Computed values

r²SCAN+SOC predicts that Cu2InBSe4 [I-4] (remark: doubtful: it includes the strain energy of another functional's geometry) has a formation energy of -0.34 eV per atom.
DFT-PBEsol gives Ir5Rh3 [P4/mmm] (remark: without LO-TO splitting) a highest zone-center phonon of 221 cm⁻¹.
PET-OMat-S (machine-learned potential) gives Ag4Pd4Ge [I4/mmm] a volume of 16.4 Å³ per atom.
DFT-HSE06 predicts that Ca2RhAgGa [Imm2] has a formation energy of -0.54 eV per atom.